First-principles data

formula	space group	system	functional	remark	result	observed
Sc2TiC2	C2/c	-	r2SCAN+SOC	-	mean atomic volume 14.4 Å^3/atom	-
cubic Na3SeO4H	P-43m	-	MACE-MPA-0 (machine-learned potential)	-	lowest ω_opt(Γ) (< 0 if imaginary) 102.9 cm-1	-
Ti3TaNb2W3Al3	Cmm2	-	DFT-PBEsol	-	density of states N(E) averaged over approximately EF ± 0.4 eV 0.573 states/eV per atom; polycrystalline shear modulus in the Voigt-Reuss-Hill approximation 73.33 GPa; Hill Young's modulus EH 192.6 GPa; maximum phonon frequency at Γ (simulation cell) 331.5 cm-1; ΔE_mix vs. P4mm TiNbWAl and P4mm TiTaWAl 0.325 meV/atom; VRH Poisson's ratio 0.313	-
rhombohedral RbLuIn2I6	R3	-	MACE-MPA-0 (machine-learned potential)	-	elastic stiffness coefficient c44 3.12 GPa; VRH Poisson's ratio 0.375; longitudinal wave velocity of the polycrystalline aggregate 1.613 km s⁻¹; polycrystalline shear wave velocity 0.722 km s⁻¹; Debye temperature from elastic constants 65.81 K	-
SnGe2Si2	Cm	-	DFT-HSE06	-	enthalpy of formation 0.07 eV atom⁻¹	-
monoclinic Na2LaBiTeS3	Pm	[001] axis strained uniaxially by +1%	DFT-PBEsol	-	mean atomic volume 26.3 Å^3/atom	-
rhombohedral Sc6InGaN8	R3m	-	DFT-r2SCAN	doubtful	lattice contribution to the c-axis thermal conductivity at 300 K 5.964 W/mK	-
hexagonal PdIn	P6/mmm	-	DFT-HSE06	-	calculated band gap Eg 0.00 eV	PdIn (B2, Pm-3m): band gap = 0 eV (a metal, no gap)
rhombohedral In4PSb3	R3m	cell parameters taken from Ga4PSb3	DFT-PBEsol	-	lowest ω_opt(Γ) (< 0 if imaginary) -29.46 cm-1	-
orthorhombic CdZn4Te5	Imm2	-	SG4	-	conduction-band effective mass 0.08 m_e	-
rhombohedral Ga7P3As2Sb2	R3m	-	PET-OMat-S (machine-learned potential)	-	lowest ω_opt(Γ) (< 0 if imaginary) 31.41 cm-1; direction-averaged lattice contribution to the thermal conductivity at 300 K 11.39 W/mK; lattice contribution to the thermal conductivity normal to the c axis at 300 K 13.10 W/mK; lattice contribution to the c-axis thermal conductivity at 300 K 7.977 W/mK; average lattice thermal conductivity of the isotopically pure crystal at 300 K 11.59 W/mK	-
orthorhombic Ti2W3C5	Amm2	-	MACE-MPA-0 (machine-learned potential)	-	polycrystalline shear modulus in the Voigt-Reuss-Hill approximation 155.7 GPa; Hill Young's modulus EH 407.3 GPa; VRH Poisson's ratio 0.308; longitudinal wave velocity of the polycrystalline aggregate 7.067 km s⁻¹; polycrystalline shear wave velocity 3.724 km s⁻¹; Debye temperature from elastic constants 566.8 K	-
monoclinic K3NaN4Cl2	Cm	-	PET-MAD-S 1.6 (machine-learned potential)	-	lowest ω_opt(Γ) (< 0 if imaginary) 74.35 cm-1	-
tetragonal AgNi2VS4	P-42m	uniaxial [110] strain of +2.4%, laterally clamped	r2SCAN+rVV10	-	magnetization M 0.25 μB per atom	-
PbSnSSe	R3m	-3% biaxial strain in the (0001) plane, other dimensions held	TASK	doubtful: the gap is so narrow that the bands may be crossed or inverted	calculated band gap Eg 0.11 eV	-
SrCuGa	P63/mmc	-	DFT-HSE06	-	density of states N(E) averaged over approximately EF ± 0.2 eV 0.672 states/eV per atom	-